| Formula | Space group | System | Functional | Work function [eV] |
|---|---|---|---|---|
| MgPtAgGa | F-43m | (110) surface, 6.7 Å film | MS-PBEl | 4.2 |